[r²SCAN+rVV10] O-deficient Ca-doped monoclinic HfO2 (P21/c), 3.12% of cations replaced by Ca, 1.56% of O sites vacant to balance the dopant and 3.12% more vacant and uncompensated, σ = 0, single SQS configuration, Hf31CaO61: monoclinic angle β = 99.1 degrees, V/N_cation = 34.27 Å3
[r²SCAN+rVV10] monoclinic (P21/c) HfO2 with N on 3.12% of the anion sites and H on 3.12% of the anion sites, Hf32O60N2H2 supercell, cell shape and volume relaxed to zero stress: monoclinic angle β = 99.6 degrees, V/N_cation = 34.32 Å3